Crystal; Symmetry; Method; Computed bandgap energy [eV]
Hf2Te3Se; P-3m1; hybrid DFT (HSE06); 0.06